DFT results

Compound  Symmetry  Theory  Remark  Bulk modulus B_0 [GPa]
Na3Sr2CaSb2Bi  Amm2, orthorhombic  PET-OMat-S (machine-learned potential)  -  28
chalcopyrite zinc tin arsenide  I-42d, tetragonal  PBEsol  -  62
LuHf2In5  Cmmm  PET-OMAD-S (machine-learned potential)  -  83
CaLa2Pt2  P4/mbm, tetragonal  PBEsol  -  74
Fe6In2Sn3Pb  Imm2, orthorhombic  PET-OMat-S (machine-learned potential)  not the ground state  85
SrCaAuAg  F-43m  PBEsol  -  44
Pt3TiNi2Al9  R3, rhombohedral  SevenNet-l3i5 (machine-learned potential)  -  122
IrRhNi2Al4  P4/mmm, tetragonal  PBEsol  -  199